Q³ α-cristobalite SiO2(101) surface (4.9 SiOH nm⁻²), band of the skeletal bend at CH bonded to two C and Ru (mixed with the antisymmetric Ru-C stretch of CH bonded to two C and Ru; the lower in wavenumber of 2 such; 2 modes per cell) at the reacting site before the step O-Ru(C5H5)* + H2O + H2O → O-Ru(OH)* + CpH + H2O (earlier: RuCp2 binds at O-H and loses Cp as CpH), cell area 1.6 nm² by rev-vdW-DF2 (remark: not checked against measurements) -> infrared intensity (per cell, field normal to the surface) 1.8 km/mol
amorphous In-Zn-O with In:Zn = 1:2, O atom (neighbours Zn at 1.93 Å (which has 4 O), Zn at 2.00 Å (3 O), In at 2.15 Å (5 O), Zn at 2.45 Å (6 O); 2.92 Å from the defect) at interstitial H (charge -1; as H on metal; nearest metals Zn at 1.6 Å, Zn at 1.8 Å, Zn at 2.5 Å, In at 2.9 Å and Zn at 3.3 Å) by LAK ΔSCF on r²SCAN geometries (remark: not checked against measurements; a learned potential made the glass; usually not the lowest form at this charge; without the cell's charged background, about 0.2 eV higher per unit of positive charge) -> core-level O 1s binding-energy shift (relative to its element's mean in the defect-free film) -0.26 eV
product complex of the gas-phase ligand exchange Pt(acac)2 + AlI3 → Pt(acac)I + Al(acac)I2, singlet; acac: acetylacetonate by ωB97X-D3(BJ) -> Pt-O distance (bond that the reaction breaks) 3.31 Å, Pt-O Mayer bond order (bond that the reaction breaks) 0.00, Al-I distance (bond that the reaction breaks) 4.40 Å, Al-I Mayer bond order (bond that the reaction breaks) 0.00, Pt-I distance (bond that the reaction forms) 2.55 Å, Pt-I Mayer bond order (bond that the reaction forms) 0.89
an intermediate of the gas-phase ligand exchange Co(CH2CHCH2)(CO)3 + SiCl4 → CoCl(CO)3 + SiCl3CH2CHCH2, singlet, whose only reacting bonds are the old Co-C and the new Co-Cl by ωB97X-D3(BJ) -> Si-C distance (bond that the reaction forms) 2.85 Å, Si-C Mayer bond order (bond that the reaction forms) 0.09